DFT-HSE06 predicts that the Ge-Be pair (Ge_C–Be_C) in diamond (C) (charge -1, spin 1/2, about C3v symmetry, nucleus: C with 4 C at 1.53 to 1.55 Å, 4.95 Å from the atom with the most spin, mean of 3 alike) has a carbon-13 contact hyperfine coupling of 17.9 MHz, an axial component b of the carbon-13 hyperfine tensor (A∥ = a + 2b) of 1.94 MHz, a N↑ − N↓ in the atom's Voronoi cell of 0.016 electrons, a site-projected net spin of s character (PAW sphere) of 0.003 electrons and an atomic p spin population ρp (PAW sphere) of 0.009 electrons.
r²SCAN+rVV10 gives perovskite SrZrO₃:In,F (1 In_Zr + 1 F_O per 8 f.u.) (lowest arrangement found, stress-free, space group P1) (remark: not checked against measurements) a maximum atomic displacement of O relative to its ideal position of 0.58 angstrom and a maximum atomic displacement of F relative to its ideal position of 0.55 angstrom.
harmonic transition-state theory on rev-vdW-DF2 gives the bond scission of adsorbed CH₃F that gives CH₃* and F* on iridium (100) (remark: this method missed its lab check on barriers) a log10 k_fwd (s⁻¹) at 200 °C of -1.9, a log10 k_fwd (s⁻¹) at 300 °C of 0.7, a log10 k_fwd (s⁻¹) at 400 °C of 2.5, a log₁₀(k_−1/s⁻¹), reverse step, per site with θ = 1 for each reacting adsorbate, T = 300 °C of -4.9 and a log10 of the probability of reaction per surface impingement from the gas at 300 °C of -11.7.
RPBE ΔSCF on r²SCAN+rVV10 geometries predicts that a Cl atom (bonded to 3 Mo of the surface; one of 4 alike) of reacted GeCl4 (split into Ge (on Mo) and 4 × Cl (on Mo)) on clean (110) surface of molybdenum (coverage 0.89 per nm²) (remark: not checked against measurements; other products may be lower) has a BE(Cl 2p3/2) + Φ(adsorbate-free surface) − BE(Cl 2p3/2, Cl bonded to Ge in GeCl₄ gas) of -2.63 eV.
rev-vdW-DF2 gives the band of the bend of OH bonded to two Hf (the 2nd highest in wavenumber of 3 such; one mode per cell) at the reacting site after the step O-H* + Si2Cl6 → O-Si(SiCl3)Cl2* + HCl (SiCl3 = trichlorosilyl) on hydroxylated (1̄11) surface of monoclinic HfO₂ with 2.3 terminal OH/nm² and 2.3 bridging OH/nm² (1.3 nm² cell) (remark: not checked against measurements; the product may have lower forms) a surface-normal component of the infrared intensity per cell of 0.4 km/mol.
r²SCAN+rVV10 gives atomic N adsorbed on the clean W-terminated WC(0001) surface (coverage 1.14 per nm²) an adsorbate net charge from Bader analysis of -1.33 e, an adsorbate-induced work-function shift, Δφ of 0.19 eV and an absolute Hirshfeld spin moment of the adsorbate of 0.00 μB.
transition-state theory on rev-vdW-DF2//r²SCAN+rVV10 gives the etch step (*Si)3Si• + PF5(g) → (*Si)3SiF + PF4(g) (the dangling bond taking F from PF5) on (111) surface of silicon with one F atop every top-layer Si atom (1.15 nm² cell) (remark: r2SCAN+rVV10 missed its lab check on barriers; a structure isn't fully relaxed; semilocal DFT tends to lower or remove radicals' barriers) a base-10 logarithm of the forward rate per unoccupied site in s⁻¹, from the gas at 1 Torr, 25 °C of -8.4, a base-10 logarithm of the forward rate per unoccupied site in s⁻¹, from the gas at 1 Torr, 250 °C of -4.2 and a base-10 logarithm of the forward rate per unoccupied site in s⁻¹, from the gas at 1 Torr, 600 °C of -1.7.
detailed balance with unit sticking on r²SCAN+rVV10//rev-vdW-DF2 gives Al(C₂H₅)F₂ adsorbed on Al-terminated D023-ZrAl₃(110) (remark: the same calculation in rev-vdW-DF2 missed its lab check on binding energies) a log10(k_des/s⁻¹) at 200 °C of -6.3, a log10(k_des/s⁻¹) at 300 °C of -2.1 and a log10(k_des/s⁻¹) at 400 °C of 0.8.
DFT-HSE06 predicts that interstitial H near the interface of Si2N2O on Si(001) (1.3 Å into the Si from interface 2, bonded to 2 Si at charge +1, bonded to 1 Si at charge -1) (remark: one site in one model; this method missed its lab check) has an isotropic 29Si hyperfine splitting constant of the atom bearing the most spin density, in the 0 charge state of -279.7 MHz.
DFT-PBEsol predicts that the band of the O-H stretch of OH bonded to Hf (the highest in wavenumber of 3 such; one mode per cell) at the reacting site before the step Hf-O-H* + TiCl4 → Hf-O-TiCl3* + HCl (earlier: HfCl4 binds at O-H and loses Cl as HCl, then H2O replaces the grafted group's Cl with OH, releasing HCl (three times)) on (101)-oriented alpha-cristobalite SiO₂ with 4.9 Q3 Si-OH surface sites per nm² (1.6 nm² cell) (remark: such values missed their lab check in r2SCAN+rVV10) has a ν̃_harm of 3828 cm⁻¹.
TASK on r²SCAN geometries gives ZnO (space group P6_3mc) doped with 5.9×10²⁰ cm⁻³ of La replacing 1.39% of the Zn atoms (periodic array of neutral dopants, at the undoped r2SCAN lattice, no spin-orbit coupling) (remark: not checked against measurements) an EF − EC of 0.777 eV.
binary-encounter-Bethe (BEB) theory on G0W0 levels//ωB97X-D3(BJ) gives gaseous SiEt(OMe)2 (name: ethyldimethoxosilicon) (remark: not checked against measurements) a peak position of the electron-impact ionization cross section of 76 eV.
HISS gives Rh on Hf's site in HfZrO4 in Pc (net spin 1 μB at charge -2 and 0 μB at charge -3, in a metastable form at charge -2) (remark: such barriers missed their lab check, and real ones can be far lower) an electron capture barrier Eb (classical, CCD, initial charge state q = -2) of 0.14 eV and an activation barrier for capture of an electron at charge -2, Marcus model of 0.14 eV.
r²SCAN+rVV10 predicts that the reaction N-H* + SiHMe(OEt)2 → N-SiHMe(OEt)* + EtOH (first ligand exchange) on (0001)-oriented beta-Si₃N₄ with surface concentrations of 6.0 NH₂/nm2 and 6.0 NH/nm2 (1.50 nm² cell) has an ε_HOMO of the starting slab relative to the vacuum level of -4.24 eV, a slab LUMO energy relative to vacuum before the reaction step of -0.54 eV and an outward dipole change Δμ per cell (TS − initial surface) of -0.30 e Å.
r²SCAN+rVV10 on rev-vdW-DF2 geometries gives an ordered monolayer of the thiol C12H23F3S (R-SH → RS* + ½ H2, R = 12,12,12-trifluorododecyl) on (111) face of bare platinum (3.75 molecules per nm², 1 per cell) (remark: this kind of calculation missed its lab check; such changes were mostly too negative) a work function shift ΔΦ on coating of -1.00 eV.
r²SCAN+rVV10 predicts that one V adatom on 4H-polytype SiC(0001) with every top Si capped by one H (remark: this method missed its lab check on barriers) has a surface migration energy by the hopping mechanism, easiest direction of 0.147 eV.
a mean-field microkinetic model on r²SCAN+rVV10//rev-vdW-DF2 (worse than guessing on published processes) predicts that thermal ALD of Rh on Rh(100) from Rh(MeCp)(chd), then O₃ (doses: 10 Pa for 2 s then 100 Pa for 10 s, with 5 s purges, chd: 1,3-cyclohexadiene) (remark: this model missed its lab check; the model has no sink for the precursor's carbon, so any that stays limits growth; saturation is unsure, as dense layers rebuild the surface; self-limited growth) has a net Rh gain per ALD cycle at a substrate temperature of 300 °C of 3.2 atoms/nm² and a net Rh gain per ALD cycle at a substrate temperature of 400 °C of 2.9 atoms/nm².
r²SCAN ΔSCF on r²SCAN+rVV10 geometries predicts that a C atom (in C8H26HfN4; bonded to 3 H and N; one of 8 alike) of reacted Hf(NMe2)4 (turned into C8H26HfN4 (with H2 from the slab, on O)) on (001)-oriented monoclinic ZrO₂ after surface hydroxylation (7.5 × 10¹⁴ OH/cm² in bridging sites) (coverage 0.93 per nm²) (remark: not checked against measurements; other products may be lower) has a core-level C 1s binding-energy shift relative to C bonded to 3 H and N in gaseous Hf(NMe2)4, a mean over 8 such atoms of -0.07 eV, a C 1s ΔEi, initial-state part, relative to C bonded to 3 H and N in gaseous Hf(NMe2)4, averaged over 8 such atoms of 0.89 eV and a final-state part of the C 1s binding-energy shift vs. the mean of 8 C atoms bonded to 3 H and N in gas-phase Hf(NMe2)4 of -0.96 eV.
DD-r²SCAN gives a Tc substitutional on Ti in antiferrodistortive SrTiO₃ (net spin 1 μB at charge +2 and 2 μB at charge +1) (remark: depends on the cell's size; may include a distortion of the host itself; such values missed their lab check) an E_rel (q = +2, from the q = +1 geometry) of 0.90 eV, a HR factor, q = +2, starting at the q = +1 geometry of 23, an effective vibrational energy ħΩ of the charge +2 state along the +2/+1 configuration coordinate of 31 meV, an E_rel (q = +1, from the q = +2 geometry) of 0.93 eV, a HR factor, q = +1, starting at the q = +2 geometry of 23 and an effective vibrational energy ħΩ of the charge +1 state along the +2/+1 configuration coordinate of 32 meV.
transition-state theory with Eckart tunneling on r²SCAN-D4//ωB97X-D3(BJ) gives the gas-phase reaction MoH2Cp2 + SiF(OH)(OSiH3)2 → MoH(OSiF(OSiH3)2)Cp2 + H2 (second reactant: a molecular model of a silanol beside a fluoride; surface modeled: silica) (remark: not checked against measurements) a log₁₀[k∞(100 °C)/(cm³ molec⁻¹ s⁻¹)] of -35.3, a log₁₀[k∞(200 °C)/(cm³ molec⁻¹ s⁻¹)] of -31.3, a log₁₀[k∞(300 °C)/(cm³ molec⁻¹ s⁻¹)] of -28.6 and a log₁₀[k∞(400 °C)/(cm³ molec⁻¹ s⁻¹)] of -26.7.
LAK on r²SCAN geometries gives the F-43m AlSb host with carbon incorporated at 3.12% of the antimony lattice positions (5.4×10²⁰ cm⁻³) (periodic array of neutral dopants, at the undoped r2SCAN+rVV10 lattice, no spin-orbit coupling) (remark: not checked against measurements) a Fermi energy measured down from the top of the valence band in the dopant-free host with as many holes and a uniform neutralizing background of 0.180 eV.
DFT-r2SCAN predicts that an In atom (bonded to 5 O; 3.96 Å from the defect) at interstitial H (charge +1; as a hydroxyl; nearest metals Ga at 2.5 Å, Ga at 2.5 Å, Zn at 2.9 Å, In at 3.0 Å and In at 4.0 Å) in amorphous phase of In-Ga-Zn-O with 1:2:1 cation stoichiometry (remark: such values missed their lab check, which had only other elements; a learned potential made the glass; includes a lasting rearrangement of the glass; the sign means little, as η is near 1) has an indium-115 quadrupolar coupling C_Q of -148 MHz and a quadrupolar asymmetry of 0.99.
LAK on r²SCAN geometries gives an O atom (bonded to 3 Ga; to 2 Ga without the defect; 3.01 Å from the defect) at an O vacancy (charge 0; the missing O was bonded to 3 Ga; nearest metals Ga at 1.3 Å, Ga at 1.4 Å, Ga at 3.0 Å, Ga at 3.2 Å and Ga at 3.5 Å) in amorphous Ga-Zn oxide (Ga:Zn = 5:1) (remark: such values missed their lab check; a learned potential made the glass; includes a lasting rearrangement of the glass) an electric quadrupole coupling constant C_Q of the O-17 nucleus of 5.81 MHz.
rev-vdW-DF2 predicts that an ordered monolayer of the thiol C12H26S (R-SH → RS* + ½ H2, R = dodecyl) on (101̄0) face of bare ruthenium (remark: not checked against measurements; a small difference, which magnifies errors) has a ΔE per added molecule (3.49 → 4.36 molecules/nm², ΔE < 0 favorable) of -3.6 eV.